PBEsol+SOC predicts that SbCoF$_{6}$ [R$\bar{3}$] has a density of states within about 0.2 eV of the Fermi level of 0.916 states/eV per atom, a largest spin moment on one atom of 2.569 μB and a largest orbital moment on one atom, in size of 0.342 μB.
r2SCAN meta-GGA gives TiGeO$_{4}$ [I$\bar{4}$m2] (-2.4% biaxial strain parallel to (110)) a lattice constant a of 3.705 Å, a lattice constant c of 9.381 Å, a density of 4.765 g/cm³, a mean distance to the nearest neighbour of 1.879 Å, a shortest distance from Ti to its first shell of neighbours of 1.914 Å and a longest distance from Ti to its first shell of neighbours of 1.985 Å.
vdW-DF-cx gives Hf$_{2}$ZrPd$_{3}$Zn$_{6}$ [Imm2] a calculated band gap of 0.00 eV.
GW (G0W0 from HSE06) gives RbMgAgTe$_{2}$ [I$\bar{4}$m2] a calculated band gap of 2.83 eV.